DFT results

tetragonal RhPdAs (P4/nmm) by LAK -> calculated bandgap 0.00 eV
orthorhombic Al3Ga4N4P3 (Imm2) by DFT-HSE06 -> calculated bandgap 0.73 eV